NbMo (Imma), lattice fixed to that of WMo by PBE -> mean distance to the nearest neighbour 2.722 Å, mean distance from the Nb site to its 8 nearest neighbours 2.763 Å
Nb2CAs MAX phase, (0001) biaxial strain, ε = -1.2% by r2SCAN -> volume 14 Å³ per atom